DFT results

At the DFT (r2SCAN) level, Mg2TiS4 in Cmmm shows a formation enthalpy of -1.57 eV per atom.
At the DFT (r2SCAN) level, KBa2WO5(OH) in #1 shows a formation enthalpy of -2.51 eV per atom.
At the DFT (r2SCAN) level, CsV3O6(SeO3)(TeO3) in #173 shows a formation enthalpy of -1.99 eV per atom.
According to r2SCAN+rVV10, Ti2O3F in #58 has a formation enthalpy of -3.43 eV per atom.
At the DFT (r2SCAN) level, Ba2FeTaO6 in R-3m shows a formation enthalpy of -2.93 eV per atom.
According to optB86b-vdW, YRhTe in #186 has a formation enthalpy of -1.01 eV per atom.
According to r2SCAN+rVV10, AsTeI in #164 has a formation enthalpy of -0.12 eV per atom.
According to hybrid DFT (HSE06), SrAs2O6 in #162 has a formation enthalpy of -1.82 eV per atom.
At the DFT (r2SCAN) level, YIr2Ge2 in #139 shows a formation enthalpy of -0.83 eV per atom.
At the r2SCAN+rVV10 level, Na2Al2O(BO3)2 in P-31c shows a formation enthalpy of -2.80 eV per atom.
At the DFT (PBEsol) level, Y2ZnSi3 in #187 shows a formation enthalpy of -0.73 eV per atom.
At the r2SCAN+rVV10 level, GeCl4 in I-43m shows a formation enthalpy of -1.12 eV per atom.
At the r2SCAN+rVV10 level, CsI2Br in R3m shows a formation enthalpy of -1.02 eV per atom.
At the DFT (r2SCAN) level, LiHg2Tl in #225 shows a formation enthalpy of -0.15 eV per atom.
According to DFT (r2SCAN), ScAuAl in #62 has a formation enthalpy of -0.82 eV per atom.
At the r2SCAN+rVV10 level, K2AgSb in #194 shows a formation enthalpy of -0.39 eV per atom.
At the DFT (r2SCAN) level, NaVWO6 in Ima2 shows a formation enthalpy of -2.35 eV per atom.
At the r2SCAN+rVV10 level, Li2MgIr2 in #139 shows a formation enthalpy of -0.06 eV per atom.
According to DFT (r2SCAN), MgGa2Te4 in #82 has a formation enthalpy of -0.60 eV per atom.
At the DFT (r2SCAN) level, NaGa2Al2 in #129 shows a formation enthalpy of -0.13 eV per atom.
At the DFT (r2SCAN) level, Li2O2 in P-62m shows a formation enthalpy of -1.51 eV per atom. Experimentally, Li2O2 (P63/mmc) has a formation enthalpy of -634.3 kJ/mol, or -1.644 eV/atom (298.15 K).
According to DFT (r2SCAN), ThPtPo in #129 has a formation enthalpy of -1.15 eV per atom.
According to r2SCAN+rVV10, LiAcCl4 in #88 has a formation enthalpy of -2.65 eV per atom.
At the r2SCAN+rVV10 level, CoTe2 in #12 shows a formation enthalpy of -0.18 eV per atom. In experiments on CoTe2 (Pnnm), the formation enthalpy is -19.5 kcal/mol (measured at 603-723 K, corrected to 298 K with estimated heat capacity change, emf cell).